DFT results

formula; symmetry; method; result
ZnCrAs2O7; P21/c, #14; r2SCAN+U; "largest spin moment within a sphere 3.08 μB; mean spin splitting in the top 1 eV of filled states 0.003 eV; mean spin splitting in the bottom 1 eV of empty states 0.029 eV; best other order less best altermagnet -0.1 meV per magnetic atom"
BaTc2F11; I4/mcm; r2SCAN; "largest spin moment within a sphere 1.31 μB; best other order less best altermagnet -3.7 meV per magnetic atom"
Sc8IrGa2; C2/m, #12; r2SCAN; largest spin moment within a sphere 0.46 μB
dicobalt phosphide; Pm, #6; r2SCAN; largest spin moment within a sphere 1.22 μB
La3FeWO6S3; P63/m, #176; r2SCAN; "largest spin moment within a sphere 3.61 μB; mean spin splitting in the top 1 eV of filled states 0.008 eV; mean spin splitting in the bottom 1 eV of empty states 0.006 eV"
Ca2ScRuO6; P21/c, #14; r2SCAN; "largest spin moment within a sphere 1.57 μB; mean spin splitting in the top 1 eV of filled states 0.021 eV; mean spin splitting in the bottom 1 eV of empty states 0.014 eV; best other order less best altermagnet -0.3 meV per magnetic atom"
Ba14Cu2In4N7; P2/m; r2SCAN+rVV10; largest spin moment within a sphere 0.40 μB
NiMnP2O7; C2; r2SCAN+U; largest spin moment within a sphere 4.24 μB
TlPbCrCl6; P312, #149; r2SCAN+U+rVV10; largest spin moment within a sphere 2.75 μB
AgNiAuF6; P-31c; r2SCAN+U; largest spin moment within a sphere 1.75 μB
SrMoSiO5; C2/c; r2SCAN+U; "largest spin moment within a sphere 1.07 μB; best other order less best altermagnet -107 meV per magnetic atom"
Y3Co2Sn3; Cmcm, #63; r2SCAN; "largest spin moment within a sphere 1.48 μB; best other order less best altermagnet -65 meV per magnetic atom"